Task: estimate the DFT (LDA) result for a (11-20) slab of CGe6Si (P3m1, No. 156) (3.8 Å film).
Answer: calculated smallest direct gap 0.491 eV

Task: estimate the DFT-r2SCAN result for a (001) slab of Au (12.4 Å film).
Answer: E_surf 1.03 J/m²
As measured, Au (Fm-3m) has a mean surface energy of 1.41 J/m² (near melting point).

Task: estimate the PBE+D3(BJ) result for InGaS2 (R3m).
Answer: V/N 23.7 Å^3/atom

Q: What does PBE+D3(BJ) give for AlCuI4 (C2/m, No. 12)?
A: The effective mass of electrons is 0.59 m₀.

Task: estimate the DFT-PBEsol result for Ba substituting for Rb in Cs3RbF4 (Pm-3m) (1 in 4).
Answer: lattice constant a 5.953 Å, ⟨dNN⟩ (dopant site, 6-fold coordination) 2.594 Å and relative change in volume per atom 3.549 %

Q: What does DFT-PBE give for Al6P5As (R3)?
A: The density is 2.547 g/cm³, the average nearest-neighbor distance is 2.389 Å, the lattice constant a is 6.775 Å, the lattice parameter c is 19.27 Å and the average distance between Al and its 4 nearest neighbours is 2.400 Å.

Q: What does MACE-MPA-0 (machine-learned potential) give for a (010) slab of Hf2O7Y2 (C2/m, No. 12) (4.7 Å film)?
A: The E_surf is 1.35 J/m².

Task: estimate the PBE+D3(BJ) result for the neutral gallium vacancy (VGa) in GaIn3SSe3 (P3m1, No. 156) (32-atom cell).
Answer: average outward displacement of the defect's nearest neighbors -0.528 Å and maximum host-atom displacement Δr_max 1.072 Å

Q: What does PBEsol+D3 give for a 2D sheet of SSe5Sn3 (Cm, No. 8) (2 layers) (remark: doubtful)?
A: The EA is 5.09 eV.

Task: estimate the DFT-PBE result for the (110) surface of B2 TiCo (Pm-3m) (6.3 Å film).
Answer: magnetic moment per atom 0.04 μB/atom

Q: What does PET-OMAD-S (machine-learned potential) give for a bromine atom occupying a selenium lattice site (BrSe) in a sheet of Se2W (1 in 24)?
A: The substitutional energy is 0.84 eV.

Q: What does AM05 give for a (001) slab of CuNi (C2/m, No. 12) (8.4 Å film)?
A: The density of states within about 0.2 eV of the Fermi energy is 1.242 states/eV per atom.

Task: estimate the DFT-r2SCAN result for V substituting for Ti in TiAl (P-3m1) (1 in 18) (remark: doubtful: it includes the strain energy of another functional's geometry).
Answer: substitutional energy 0.52 eV

Q: What does r2SCAN+D3(BJ) give for a gallium atom occupying a hafnium lattice site (GaHf) (site 1 of 2) in HfSSe (P3m1, No. 156) (1 in 8)?
A: The lattice constant a is 3.659 Å, the lattice parameter c is 12.24 Å, the ⟨dNN⟩ (dopant site, 6-fold coordination) is 2.562 Å and the relative change in volume per atom is -1.084 %.

Task: estimate the SCAN result for the neutral sulfur vacancy (VS) (next to 3 Hf) in HfS4Zr (P-3m1, No. 164) (24-atom cell) (remark: doubtful: the moment doesn't fit the electron count, so bands are partly filled on this k-mesh).
Answer: net magnetic moment of the simulation cell (spin only) 1.444 Bohr magnetons and largest atomic spin magnetic moment 0.216 Bohr magnetons

Q: What does r2SCAN+rVV10 give for a 2D sheet of 1T-CrTe2 (2 layers)?
A: The magnetic moment per atom is 0.86 μB/atom.